Computed values

compound; symmetry; functional; remark; enthalpy of mixing ΔH_mix from the P-62m end members TaC and NbC [meV atom⁻¹]
TaNb5C6; P-6; DFT-r2SCAN; doubtful: the cell and its end members may not have kept one structure; -11.30